Computed values

## Cu5 Sc1 Y4 [P4/mmm], (110) surface plane, 7.2 Å film
HSE12 results
work function φ: 3.16 eV

## Ge9C [R3m], (11-20) surface, 7.8 Å film
PBEsol results
work function φ: 4.54 eV

## hcp Co [P63/mmc], (0001) surface, 17.9 Å film
HSE06 results
remark: doubtful: the cells may be in different spin or electronic states, so their differences needn't come from the stated change
work function φ: 4.70 eV
measured: work function = 5.2 eV (single crystal, (0001) face, angle-resolved photoemission)

## Au1 Cu1 Sn1 [I4/mmm], (100) surface plane, 8.2 Å film
LDA results
remark: doubtful: the k-mesh, or the interpolation on it, may be too coarse
work function φ: 4.56 eV

## Rh1 Sb1 Zn1 [F-43m], (110) surface plane, 17.1 Å film
LDA results
work function φ: 4.85 eV

## Si2 Ta1 Ti2 [P4/mbm], (101) surface plane, 9.0 Å film
r²SCAN results
work function φ: 3.87 eV

## Au2 Bi1 In2 Sn1 [R3m], (11-20) surface plane, 4.6 Å film
HSE06 results
remark: doubtful
work function φ: 4.21 eV

## Hf1 Se6 Ta2 [C2/m], nanosheet, 2 layers
rVV10 results
work function φ: 5.04 eV

## Mo3 V1 [Fm-3m], (110) surface plane, 8.7 Å film
LDA results
work function φ: 4.86 eV

## As1 Nb4 Ni1 [P4/mcc], (101) surface plane, 3.9 Å film
r²SCAN results
work function φ: 4.07 eV

## WMo, (100) film, about 8 Å thick, with Ta for the outermost Mo
rev-vdW-DF2 results
work function φ: 4.30 eV

## Hf1 Pb1 Pt1, (110) thin film, about 11 Å thick, with Si for the outermost Pb
SOGGA results
work function φ: 4.01 eV